DFT results

WC run on ordered PtSe0.5Te1.5 (space group Pm) (remark: doubtful: it includes the strain energy of another functional's geometry) finished: total energy with respect to the Cm-ordered phase = -1.160 meV per atom